Calculated properties

At the PBEsol level, Th$_2$Cu$_2$In in Cmmm (face: (0 1 0)) shows a surface energy of the lowest termination of (010) of 1.26 J/m².